DFT results

With r²SCAN, we obtain for AlBN2 [Pmn21] (at 12 GPa) a distance from nitrogen to the furthest atom in its first coordination sphere of 1.849 Å and a volume strain εV of -4.186 %. Calculations on monoclinic ordered Sc0.5In0.5N [No. 12] (-1.2% [001] uniaxial strain) with r²SCAN yield a distance from nitrogen to the furthest atom in its first coordination sphere of 2.332 Å and a strain averaged over the two transverse directions of 0.292 %.